We ran SevenNet-l3i5 (machine-learned potential) on ordered HgSe0.4Te0.6 [R3m] and found that its frequency of the lowest Γ-point optical mode (negative values denote imaginary frequencies) is 14.95 cm-1.

When cubic Li3Bi [Fm-3m] (uniaxial ε_[111] = -2.25%, ε⊥ = 0) is calculated with PBE+D3(BJ), the frequency of the lowest Γ-point optical mode (negative values denote imaginary frequencies) is 209.5 cm-1.

We ran GFN1-xTB (tight binding) on PbGe15 [P3m1] and found that its frequency of the lowest Γ-point optical mode (negative values denote imaginary frequencies) is 21.42 cm-1.

We ran GGA-PBE on ordered Hf0.75Ti0.25Se2 [Pmm2] and found that its frequency of the lowest Γ-point optical mode (negative values denote imaginary frequencies) is 28.12 cm-1.

We ran EAM (force field) on D022 TaAl3 (uniaxial [001] strain of -2%) and found that its frequency of the lowest Γ-point optical mode (negative values denote imaginary frequencies) is 117.5 cm-1.

When Ga7BAs8 [Pm] is calculated with GFN1-xTB (tight binding), the frequency of the lowest Γ-point optical mode (negative values denote imaginary frequencies) is 44.55 cm-1.

We ran PET-MAD-S 1.6 (machine-learned potential) on AlSb [F-43m] (+0.8% uniaxial strain along [110]) and found that its frequency of the lowest Γ-point optical mode (negative values denote imaginary frequencies) is 302.5 cm-1.

We ran PET-OMat-S (machine-learned potential) on Hg2ZnS2Se [P3m1] (uniaxial [1-100] strain of -2%) and found that its frequency of the lowest Γ-point optical mode (negative values denote imaginary frequencies) is 24.42 cm-1.

We ran GGA-PBE on a two-dimensional structure of HfSeTe (+1.2% in-plane biaxial strain) and found that its frequency of the lowest Γ-point optical mode (negative values denote imaginary frequencies) is 68.74 cm-1.

When Cs2CdSnBr2Cl4 [I4/mmm] is calculated with PET-MAD-S 1.6 (machine-learned potential), the frequency of the lowest Γ-point optical mode (negative values denote imaginary frequencies) is -34.11 cm-1.

We ran GGA-PBE on GeTi2O6 [C2] and found that its frequency of the lowest Γ-point optical mode (negative values denote imaginary frequencies) is 75.43 cm-1.

We ran PET-MAD-S 1.6 (machine-learned potential) on ordered Hf0.5Zr0.5N [P-6m2] (biaxially strained by -2.4% in the (0001) plane) and found that its frequency of the lowest Γ-point optical mode (negative values denote imaginary frequencies) is 167.2 cm-1.

We ran MACE-MPA-0 (machine-learned potential) on CsSnClI2 [P4/mmm] and found that its frequency of the lowest Γ-point optical mode (negative values denote imaginary frequencies) is -80.11 cm-1.

We ran PET-OMat-S (machine-learned potential) on Si3C2Ge [Pmm2] and found that its frequency of the lowest Γ-point optical mode (negative values denote imaginary frequencies) is 96.81 cm-1.

We ran r²SCAN on delafossite AgInO2 [R-3m] and found that its frequency of the lowest Γ-point optical mode (negative values denote imaginary frequencies) is 81.72 cm-1.

We ran GGA-PBE on Si2GeO6 [C2] (biaxially strained by +0.8% in the (010) plane) and found that its frequency of the lowest Γ-point optical mode (negative values denote imaginary frequencies) is 111.0 cm-1.